Calculated properties

According to r2SCAN+D3(BJ), O4Ru (C2/c, #15) (biaxially strained by +2% in the (001) plane, cell otherwise fixed) has a mean nearest-neighbour distance of 1.689 Å, a shortest bond length from O to its first coordination sphere of 1.688 Å and a first-shell O bond distance (max.) of 1.689 Å. At the HSE06 level, AsN5Sc6 (P31m, #157) ((0001) plane strained biaxially by +1%) shows a cell length a of 6.401 Å, a cell parameter along the c axis of 5.352 Å, a ρ_calc of 3.625 g/cc, a mean nearest-neighbour distance of 2.134 Å, a shortest bond length from As to its first coordination sphere of 2.568 Å and a first-shell As bond distance (max.) of 2.710 Å. At the PBEsol+SOC level, alpha-Sr2VO4 (I4/mmm) shows a density of states within about 0.2 eV of the Fermi energy of 0.323 states/eV per atom, a largest local magnetic moment (spin contribution) of 0.770 μB and a largest absolute orbital contribution to an atom's magnetic moment of 0.022 μB. According to GGA-PBEsol, mu-Co7Nb6 (pressure: 5 GPa) has a total magnetic moment per atom of 0.06 μB per atom. According to r²SCAN, Cs2HfO3 (P2_1/c, #14) has a cell length a of 7.176 Å, a unit-cell edge length b of 14.71 Å, a cell parameter along the c axis of 18.30 Å, a ρ_calc of 5.291 g/cc, a mean nearest-neighbour distance of 2.274 Å and a lattice angle β of the conventional cell of 106.4 degrees. At the r2SCAN+D3(BJ) level, NbS2 (P63/mmc) shows a density of states within about 0.4 eV of the Fermi energy of 0.575 states/eV per atom. At the GGA-PBEsol level, InO6PbSbSr (F-43m, #216) (remark: doubtful) shows an orientationally averaged effective hole mass (harmonic average) of 1.206 m₀. At the PET-OMat-S (machine-learned potential) level, HfNb2O8Ta (C2/m, #12) shows a GH of 83.61 GPa, a Young's modulus (Voigt–Reuss–Hill average) of 220.9 GPa, a Hill-averaged Poisson ratio of 0.321, a longitudinal sound velocity vl (polycrystalline) of 6.513 km s⁻¹, a vt (polycrystal) of 3.343 km s⁻¹ and a Debye temperature from elastic constants of 480.9 K. According to PET-MAD-S 1.6 (machine-learned potential), C2Ge2Ta3Ti (P3m1, #156) has a lowest ω_opt(Γ) (< 0 if imaginary) of 74.14 cm-1. According to GGA-PBEsol, Cs3NaS4 (Immm, #71) has a lowest ω_opt(Γ) (< 0 if imaginary) of 42.15 cm-1. At the EAM (force field) level, Ti2FePd9 (P4/mmm) shows a lowest ω_opt(Γ) (< 0 if imaginary) of 63.64 cm-1. At the MEAM (force field) level, Co3Fe2Ni2 (R3m, #160) shows a GH of 82.56 GPa, a Young's modulus (Voigt–Reuss–Hill average) of 218.3 GPa, a C11 of 315.2 GPa, a C12 of 140.1 GPa, a C13 of 145.0 GPa and a C33 of 352.5 GPa.